Simulation summary

Within HISS, MgRhF6 (R-3) is found to have a total magnetic moment per atom of 0.12 Bohr magnetons per atom.